First-principles data

| crystal | symmetry | theory | remark | formation energy referenced to the Cmmm phases of TiP$_4$ and TiSb$_4$ [meV atom⁻¹] |
|---|---|---|---|---|
| P$_3$SbTi | No. 6 | GGA-PBEsol | doubtful: the cell and its end members may not have kept one structure | 66.71 |